DFT results

Formula  Space group  System  Theory  Remark  Largest spin moment on one atom [μB]
Cs₄RuO₄(100)  I4/m  12.8 Å thick film  DFT (PBEsol)  not the ground state  1.048